Calculated properties

Crystal & System & Method & Remark & Minimum bond length at the Si atom (Si–Mo bond) [angstrom] & net Bader charge of the Si atom [e] \\
\hline
Si on Mo's site in a stack of amorphous Al2O3 between Mo(110) electrodes & in the electrode's outer plane at interface 1, at a site bonded to 3 Al + 10 Mo, 8.9×10¹³ per cm² & DFT-r2SCAN & one site in one model & 2.64 & -0.83 \\